First-principles data

Formula & Case & Method & Remark & Intensity-weighted centroid of the harmonic frequencies [cm-1] & Harmonic vibrational frequency upon H-to-D isotopic substitution [cm-1] \\
\hline
α-quartz SiO2(0001) with 9.7 geminal silanols per nm² & band of the O-H stretch of hydrogen-bonded OH bonded to Si (the higher in wavenumber of 2 such; 2 modes per cell) at the reacting site before the step O-H* + HfCl4 → O-HfCl3* + HCl, 1.4 nm² cell & r²SCAN+rVV10 & such values missed their lab check in r2SCAN+rVV10 & 3568 & 2600 \\